RPBE//r2SCAN+rVV10 predicts that the etch step (*N)SiF3 + HF(g) → *NH + SiF4(g) (HF breaking the last Si-N back bond; once the site has reacted with 2 HF; the site also has a dative bond to *NH2) on amorphous Si<sub>3</sub>N<sub>4</sub> substrate covered with NH<sub>2</sub> at 4.3 per nm² and NH at 4.3 per nm² (Si site with initial bond lengths Si–F 1.61, 1.61 and 1.63 Å, Si–N 1.73 and 2.15 Å, cleavage of the 1.73 Å bond, 1.16 nm² surface cell) (remark: not checked against measurements; its edge-sharing tetrahedra may be unusually reactive; one patch of a glass that a learned potential made; one site of one small amorphous model; the surface is metastable, as it has a lower form) has a reaction energy (from the separated reactants to the separated products) of -1.09 eV, a reaction energy (from the separated reactants to the adsorbed products, before desorption) of -0.98 eV and a desorption energy of the gaseous product of -0.11 eV. r2SCAN+rVV10//rev-vdW-DF2 predicts that the reaction CO2* → CO* + O* on Ru/Si-terminated CsCl-type RuSi(110) precovered with 6.2 CO per nm² (simulation cell of 0.97 nm² in the surface plane) (remark: not checked against measurements) has a reaction energy (each species adsorbed separately) of -1.01 eV.